(11$\bar{2}$0)-oriented RbTlS surface (P3m1, trigonal), t$_{film}$ = 4.3 Å | MACE-MPA-0+D3(BJ) (machine-learned potential) | γ$_{surf}$: 0.3 J m⁻²
(001)-oriented BaSn$_{2}$O$_{3}$ surface (Imma, orthorhombic), t$_{film}$ = 5.1 Å | SevenNet-0+D3(BJ) (machine-learned potential) | γ$_{surf}$: 0.3 J m⁻²
InGaAsSb (P2221), (110) surface, 17.3 Å film | HSE12+SOC (remark: doubtful: it includes the strain energy of another functional's geometry) | γ$_{surf}$: 0.5 J m⁻²
La2Pd2SiAs (P-6m2), (11-20) surface, 10.7 Å film | optPBE-vdW (remark: doubtful: it includes the strain energy of another functional's geometry) | γ$_{surf}$: 1.3 J m⁻²
(11$\bar{2}$0)-oriented BaAgSi surface (P6$_{3}$/mmc, hexagonal), t$_{film}$ = 6.6 Å | r2SCAN+SOC | γ$_{surf}$: 0.8 J m⁻²
(111)-oriented RuRh$_{3}$ surface (Pm$\bar{3}$m, cubic), t$_{film}$ = 8.7 Å | MACE-MPA-0 (machine-learned potential) | γ$_{surf}$: 2.1 J m⁻²
(100)-oriented RbAgO$_{2}$ surface (C2/c, monoclinic), t$_{film}$ = 13.1 Å | DFT-PBEsol | γ$_{surf}$: 0.4 J m⁻²
BaO (P63/mmc), (10-10) surface, 11.7 Å film | DFT-PBEsol | γ$_{surf}$: 0.5 J m⁻²
(100)-oriented NaLiZnO$_{2}$ surface (C2/m, monoclinic), t$_{film}$ = 5.3 Å | DFT (r2SCAN) | γ$_{surf}$: 0.5 J m⁻²
(11$\bar{2}$0)-oriented Sc$_{2}$N surface (R$\bar{3}$m, rhombohedral), t$_{film}$ = 9.6 Å | DFT-PBEsol | γ$_{surf}$: 1.8 J m⁻²
MgBi2 (C2/m), (001) surface, 8.6 Å film | DFT (r2SCAN) | γ$_{surf}$: 0.3 J m⁻²
(11$\bar{2}$0)-oriented MgLu$_{2}$TiO$_{6}$ surface (R$\bar{3}$, rhombohedral), t$_{film}$ = 8.1 Å | hybrid DFT (HSE06) | γ$_{surf}$: 1.1 J m⁻²